CHGNet 0.3.0+D3(BJ) (machine-learned potential) run on NaBH4 (sodium borohydride) (space group P4_2/nmc), started as P-421c finished: E − E(P42/nmc) = 0.000 meV atom⁻¹
LDA run on ZrSe2 (zirconium diselenide) (space group I4_1/amd) (remark: doubtful: it includes the strain energy of another functional's geometry) finished: E − E(P42/nmc) = -91.01 meV atom⁻¹
PET-OMAD-S (machine-learned potential) run on 1T-GeS2 (space group P-3m1) (remark: doubtful: it includes the strain energy of another functional's geometry) finished: E − E(P42/nmc) = 14.12 meV atom⁻¹